crystal & case & theory & remark & result \\
\hline
dissociation of Rh(cyclo[CCHCHCHCH])(COD)* into Rh(COD)* and cyclo[CCHCHCHCH]* on the Rh(100) surface & cod: 1,5-cyclooctadiene & harmonic transition-state theory on r2SCAN+rVV10//rev-vdW-DF2 & the same calculation in rev-vdW-DF2 missed its lab check on barriers; an adsorbate's ring lies on the surface, and has nearly left its metal & decadic logarithm of the forward rate coefficient in s⁻¹ at 200 °C 5.0; decadic logarithm of the forward rate coefficient in s⁻¹ at 300 °C 6.4; decadic logarithm of the forward rate coefficient in s⁻¹ at 400 °C 7.4 \\
the reaction Ru(C6H6)(chd)* → Ru(chd)* + C6H6* on Ru(10-15) precovered with 5.9 NH per nm² & 1.69 nm² cell, chd: 1,3-cyclohexadiene & harmonic transition-state theory on rev-vdW-DF2 & this method missed its lab check on clean surfaces' barriers; the layer rearranges into a higher form than its reference, and a lower one may exist; the search may have missed a lower arrangement of the layer; may be too fast, as any rise to the separated fragments isn't counted & decadic logarithm of the forward rate coefficient in s⁻¹ at 200 °C 8.2; decadic logarithm of the forward rate coefficient in s⁻¹ at 300 °C 9.1; decadic logarithm of the forward rate coefficient in s⁻¹ at 400 °C 9.8; log10 of the reactive sticking coefficient at 300 °C, neglecting site blocking by the layer 0.0 \\